Simulation summary

crystal, symmetry, case, functional, remark, result
Y4PtNi3, I4/mmm, -, r2SCAN+rVV10, -, density of states within about 0.4 eV of the Fermi level 0.630 states/eV per atom
Sc5PTe4, Immm, -, DFT (r2SCAN), -, density 5.271 g/cm³; mean distance to the nearest neighbour 2.806 Å; lattice constant a 4.023 Å; lattice constant b 5.737 Å; lattice constant c 20.91 Å; mean distance from the P site to its 6 nearest neighbours 2.691 Å
Mg3Cu3Sb4, P-43m, -, DFT (PBEsol), -, volume 24 Å³ per atom
LiSc2BiO6, R3, R3 order with 25% unlike pairs, r2SCAN+D3(BJ), -, volume 12 Å³ per atom
V2W3Sn, Cmmm, -, DFT (r2SCAN), -, formation energy 0.2 eV per atom
In4Ga2Te3Se3, P3m1, "biaxial ε∥ = -1.2%, (0001) plane", HSE06+D3, -, volume 31 Å³ per atom
CoNiRhSe4, Cm, -, DFT (r2SCAN), -, lattice constant a 12.17 Å; lattice constant b 3.586 Å; lattice constant c 6.242 Å; β of the conventional cell 118.8 °
KNbO3, P4mm, -, DFT (r2SCAN), doubtful, electron effective mass 0.43 electron masses
ordered Mg0.2Zn0.8S0.6Se0.4, R3m, -, vdW-DF-cx, -, electron effective mass 0.15 electron masses
Pb2SnZr3O9, Cmmm, -, DFT (PBEsol), -, formation energy -2.5 eV per atom
NaBiS2, P4/mmm, -, r2SCAN+rVV10, -, energy relative to the R-3m structure 88.34 meV/atom
Y2SO6, I-42m, -, MACE-MPA-0 (machine-learned potential), -, lowest optical phonon at the zone centre (negative if imaginary) 78.09 cm⁻¹